Computed values

- Ru₂Co₅Ni (I4/mmm): HSE06 hybrid DFT (remark: doubtful: the cell isn't fully relaxed) computed band gap 0.00 eV
- Sn₄SO₇ (R3): CAM-B3LYP computed band gap 4.26 eV
- Mo₅Rh₃Ni₂ (Cm), under 10 GPa pressure: HSE12s computed band gap 0.00 eV
- SrAu₂P₂ (I4/mmm): WC computed band gap 0.00 eV